{"formula": "low-density a-InGaZnO4 (ρ = 4.75 g/cm³)", "case": "O atom (bonded to 2 In, 1 Ga and 1 Zn; 2.81 Å from the defect) at interstitial H (charge -1; as H on metal; nearest metals Ga at 1.6 Å, In at 2.9 Å, Zn at 2.9 Å, In at 3.1 Å and Zn at 3.1 Å)", "xc": "LAK on r²SCAN geometries", "remark": "such values missed their lab check; a learned potential made the glass; the structure isn't a minimum in HSE06; usually not the lowest form at this charge; includes a lasting rearrangement of the glass; the sign means little, as η is near 1", "¹⁷O NMR quadrupolar coupling parameter C_Q [MHz]": -2.66}